Computed values

Task: estimate the DFT (PBEsol) result for BeZnSeTe [P3m1] (+1.5% biaxial strain in the (0001) plane).
Answer: energy relative to the unstrained structure 3.973 meV/atom and direction-averaged in-plane stress σ_ip (positive for tension) 1.942 GPa

Task: estimate the DFT (PBEsol) result for HfSiC₂ [#160] (-2% uniaxial strain along [0001]).
Answer: energy relative to the unstrained structure 5.407 meV/atom and uniaxial normal stress (compression negative) -6.422 GPa

Q: What does EAM (force field) give for Ag [Fm-3m] (+4.5% shear strain between [001] and [110])?
A: The energy relative to the unstrained structure is 6.156 meV/atom and the shear stress component is 2.564 GPa.

Q: What does PET-OMAD-S (machine-learned potential) give for w-boron nitride [#186] (+2.25% shear strain between [11-20] and [0001])?
A: The energy relative to the unstrained structure is 2.858 meV/atom and the shear stress component is 6.926 GPa.

Q: What does SevenNet-0 (machine-learned potential) give for SrAlGeH [P3m1] (+2% biaxial strain in the (0001) plane, other dimensions held)?
A: The energy relative to the unstrained structure is 5.199 meV/atom and the direction-averaged in-plane stress σ_ip (positive for tension) is 1.968 GPa.

Q: What does PET-MAD-S 1.6 (machine-learned potential) give for wurtzite zinc monoxide (+1% biaxial strain in the (0001) plane, other dimensions held)?
A: The energy relative to the unstrained structure is 2.435 meV/atom and the direction-averaged in-plane stress σ_ip (positive for tension) is 3.244 GPa.

Q: What does DFT (PBE) give for cubic boron monoarsenide (+2.25% biaxial strain in the (001) plane, other dimensions held)?
A: The energy relative to the unstrained structure is 13.61 meV/atom and the direction-averaged in-plane stress σ_ip (positive for tension) is 6.600 GPa.

Q: What does PET-OMAD-S (machine-learned potential) give for cubic niobium-three-tin (+1% biaxial strain in the (001) plane)?
A: The energy relative to the unstrained structure is 2.838 meV/atom and the direction-averaged in-plane stress σ_ip (positive for tension) is 2.453 GPa.

Q: What does DFT (PBEsol) give for cubic perovskite potassium metatantalate (-3.6% biaxial strain in the (001) plane, other dimensions held)?
A: The energy relative to the unstrained structure is 63.56 meV/atom and the direction-averaged in-plane stress σ_ip (positive for tension) is -24.15 GPa.

Q: What does PET-MAD-S 1.6 (machine-learned potential) give for 3C-SiC [F-43m] (-1.2% uniaxial strain along [110])?
A: The energy relative to the unstrained structure is 2.070 meV/atom and the uniaxial normal stress (compression negative) is -5.292 GPa.

Task: estimate the Vashishta (force field) result for zinc-blende indium monophosphide [#216] (-1% biaxial strain in the (111) plane).
Answer: energy relative to the unstrained structure 2.127 meV/atom and direction-averaged in-plane stress σ_ip (positive for tension) -1.367 GPa

Task: estimate the GFN1-xTB (tight binding) result for rock-salt titanium(III) nitride (-2.4% uniaxial strain along [110]).
Answer: energy relative to the unstrained structure 4.466 meV/atom and uniaxial normal stress (compression negative) -6.953 GPa

Task: estimate the PBE+D3 result for 2H-stannic sulfide (+1.6% biaxial strain in the (0001) plane).
Answer: energy relative to the unstrained structure 4.769 meV/atom and direction-averaged in-plane stress σ_ip (positive for tension) 2.005 GPa

Task: estimate the GFN1-xTB (tight binding) result for rock-salt lead monoselenide [#225] (-2.4% biaxial strain in the (001) plane).
Answer: energy relative to the unstrained structure 28.83 meV/atom and direction-averaged in-plane stress σ_ip (positive for tension) -7.862 GPa

Task: estimate the PBE+D3 result for B₂NP [#38] (-4.5% uniaxial strain along [100]).
Answer: energy relative to the unstrained structure 32.10 meV/atom and uniaxial normal stress (compression negative) -20.60 GPa

Task: estimate the r2SCAN meta-GGA result for wurtzite beryllium monoxide [#186] (-1.5% biaxial strain in the (0001) plane).
Answer: energy relative to the unstrained structure 5.847 meV/atom and direction-averaged in-plane stress σ_ip (positive for tension) -8.815 GPa

Task: estimate the WC result for AlB2P2As [I-4m2] (+0.5% uniaxial strain along [001]).
Answer: energy relative to the unstrained structure 0.207 meV/atom and uniaxial normal stress (compression negative) 1.052 GPa

Task: estimate the revPBE result for AlB₂N₃ [#119] (-1.6% biaxial strain in the (001) plane).
Answer: energy relative to the unstrained structure 7.517 meV/atom and direction-averaged in-plane stress σ_ip (positive for tension) -10.02 GPa

Q: What does PET-MAD-S 1.6+D3(BJ) (machine-learned potential) give for w-aluminium nitride (+1% biaxial strain in the (0001) plane)?
A: The energy relative to the unstrained structure is 2.818 meV/atom and the direction-averaged in-plane stress σ_ip (positive for tension) is 4.297 GPa.

Q: What does revPBE give for cubic Na3SbSe4 [I-43m] (+1.5% biaxial strain in the (001) plane, other dimensions held)?
A: The energy relative to the unstrained structure is 1.508 meV/atom and the direction-averaged in-plane stress σ_ip (positive for tension) is 0.526 GPa.

Q: What does MACE-MPA-0 (machine-learned potential) give for zinc-blende CdTe [F-43m] (+0.8% uniaxial strain along [110])?
A: The energy relative to the unstrained structure is 0.240 meV/atom and the uniaxial normal stress (compression negative) is 0.260 GPa.

Q: What does PET-OMAD-S (machine-learned potential) give for InAlPAs [#25] (-0.5% biaxial strain in the (001) plane)?
A: The energy relative to the unstrained structure is 0.341 meV/atom and the direction-averaged in-plane stress σ_ip (positive for tension) is -0.458 GPa.

Task: estimate the PET-MAD-S 1.6 (machine-learned potential) result for alpha-Zr₂N₂S (+1% biaxial strain in the (0001) plane).
Answer: energy relative to the unstrained structure 3.165 meV/atom and direction-averaged in-plane stress σ_ip (positive for tension) 3.420 GPa

Q: What does PET-OMat-S (machine-learned potential) give for LaIrSi3 [I4mm] (+1% biaxial strain in the (001) plane)?
A: The energy relative to the unstrained structure is 2.273 meV/atom and the direction-averaged in-plane stress σ_ip (positive for tension) is 1.827 GPa.

Q: What does r2SCAN meta-GGA give for MgZnO₂ [#123] (+0.8% biaxial strain in the (110) plane)?
A: The energy relative to the unstrained structure is 1.063 meV/atom and the direction-averaged in-plane stress σ_ip (positive for tension) is 2.276 GPa.

Q: What does PET-MAD-S 1.6 (machine-learned potential) give for dibarium nitride [#166] (+4.5% shear strain between [11-20] and [0001])?
A: The energy relative to the unstrained structure is 0.694 meV/atom and the shear stress component is 0.139 GPa.

Task: estimate the SevenNet-0 (machine-learned potential) result for BaAlGeH [#156] (+1.6% uniaxial strain along [0001]).
Answer: energy relative to the unstrained structure 0.561 meV/atom and uniaxial normal stress (compression negative) 0.509 GPa

Task: estimate the PET-OMat-S (machine-learned potential) result for Au [Fm-3m] (+2% biaxial strain in the (001) plane, other dimensions held).
Answer: energy relative to the unstrained structure 10.88 meV/atom and direction-averaged in-plane stress σ_ip (positive for tension) 4.543 GPa

Q: What does PET-MAD-S 1.6 (machine-learned potential) give for rhombohedral Al4C3 [R-3m] (+1.6% uniaxial strain along [0001])?
A: The energy relative to the unstrained structure is 3.071 meV/atom and the uniaxial normal stress (compression negative) is 5.246 GPa.

Q: What does PET-OMat-S (machine-learned potential) give for Al₂PSb [#156] (-4.5% biaxial strain in the (0001) plane)?
A: The energy relative to the unstrained structure is 42.48 meV/atom and the direction-averaged in-plane stress σ_ip (positive for tension) is -6.132 GPa.

Task: estimate the DFT (PBEsol) result for hexagonal lanthanum sesquioxide [#164] (+1.2% biaxial strain in the (0001) plane).
Answer: energy relative to the unstrained structure 3.125 meV/atom and direction-averaged in-plane stress σ_ip (positive for tension) 2.679 GPa

Q: What does DFT (PBEsol) give for CdZnSe₂ [#115] (-3% uniaxial strain along [001], other dimensions held)?
A: The energy relative to the unstrained structure is 5.883 meV/atom.